| formula | symmetry | case | method | remark | result |
|---|---|---|---|---|---|
| Cd5ZnSSe5 | R3 | +1% biaxial strain in the (0001) plane, other dimensions held | r2SCAN | - | elastic strain energy 2.095 meV per atom; average of the two in-plane principal stresses (tension taken as positive) 1.204 GPa |
| Mg2Hg2Se3Te | P3m1 | +2% biaxial strain in the (0001) plane, other dimensions held | SevenNet-l3i5+D3(BJ) (machine-learned potential) | - | elastic strain energy 7.042 meV per atom; average of the two in-plane principal stresses (tension taken as positive) 1.840 GPa |
| ordered MgS0.8Te0.2 | I-4m2 | +0.75% biaxial strain in the (001) plane | LDA | - | elastic strain energy 0.270 meV per atom; average of the two in-plane principal stresses (tension taken as positive) 0.232 GPa |
| CuInTe2 | I-42d | -2% uniaxial strain along [100] | r2SCAN+SOC | - | elastic strain energy 1.374 meV per atom; uniaxial stress σ (positive in tension) -0.709 GPa |
| RbNbSe3 | Cmc21 | +2% biaxial strain in the (001) plane, other dimensions held | SevenNet-l3i5 (machine-learned potential) | - | elastic strain energy 1.817 meV per atom; average of the two in-plane principal stresses (tension taken as positive) 0.466 GPa |
| Mg2CaBN3 | P63/mmc | -1.5% biaxial strain in the (0001) plane | LAK | - | elastic strain energy 4.392 meV per atom; average of the two in-plane principal stresses (tension taken as positive) -3.102 GPa |
| InGa3As2Sb2 | R3m | +3% biaxial strain in the (11-20) plane, other dimensions held | PBEsol | - | elastic strain energy 18.86 meV per atom; average of the two in-plane principal stresses (tension taken as positive) 3.435 GPa |
| ZnZrF6 | R-3 | -0.8% uniaxial strain along [0001] | PET-OMAD-S (machine-learned potential) | - | elastic strain energy 0.338 meV per atom; uniaxial stress σ (positive in tension) -0.366 GPa |
| CdSnAs2 | P-4m2 | -1.2% biaxial strain in the (001) plane | mBEEF | - | elastic strain energy 1.690 meV per atom; average of the two in-plane principal stresses (tension taken as positive) -0.960 GPa |
| rock-salt SrO | Fm-3m | +2.4% biaxial strain in the (110) plane | rigid-ion Morse (force field) | - | elastic strain energy 8.104 meV per atom; average of the two in-plane principal stresses (tension taken as positive) 3.081 GPa |
| K3GeSe3 | C2/m | -2.4% biaxial strain in the (010) plane | LDA | - | elastic strain energy 5.689 meV per atom; average of the two in-plane principal stresses (tension taken as positive) -1.376 GPa |
| D03 Fe3Si | - | -3.6% uniaxial strain along [110], other dimensions held | PBEsol | doubtful | elastic strain energy 19.28 meV per atom |